Cs2CoRhS4 in Fddd was studied in r2SCAN+rVV10, where its electron density-of-states effective mass equals 8.6 m0, its 300 K effective density of conduction-band states NC equals 6.4e+20 cm⁻³, its CB1–CB2 separation within the CBM spin channel equals 0.00 eV, its hole effective mass mp* equals 1.2 m0, its density of states effective mass of holes equals 3.5 m0 and its effective DOS Nv (T = 300 K) equals 1.7e+20 cm⁻³. Within DFT (r2SCAN), Ag2BeSiO4 in Pca21 is found to have an electron density-of-states effective mass of 0.46 m0, a 300 K effective density of conduction-band states NC of 7.8e+18 cm⁻³, an energy of the next conduction band above the lowest one of 0.67 eV, a hole effective mass mp* of 3.1 m0, a density of states effective mass of holes of 2.7 m0 and an effective DOS Nv (T = 300 K) of 1.1e+20 cm⁻³. Ca3SnSe4 in Cmmm was studied in r2SCAN+rVV10, where its electron density-of-states effective mass equals 0.66 m0, its 300 K effective density of conduction-band states NC equals 1.3e+19 cm⁻³, its energy of the next conduction band above the lowest one equals 0.02 eV, its hole effective mass mp* equals 0.87 m0, its density of states effective mass of holes equals 2.0 m0 and its effective DOS Nv (T = 300 K) equals 7.2e+19 cm⁻³. C32H26CuN8O10 in P-1 was studied in r2SCAN+rVV10, where its electron density-of-states effective mass equals 9.8 m0, its 300 K effective density of conduction-band states NC equals 7.7e+20 cm⁻³, its CB1–CB2 separation within the CBM spin channel equals 0.34 eV, its energy distance to the bottom of the conduction band of opposite spin equals 0.35 eV, its density of states effective mass of holes equals 8.9 m0 and its effective DOS Nv (T = 300 K) equals 6.7e+20 cm⁻³.